formula	symmetry	functional	result
rorisite (CaClF)	P4/nmm	HSE06	calculated band gap 7.3 eV
Ba3Ir4Si4	I-43m, no. 217	PBEsol	net moment 0.0 μB/atom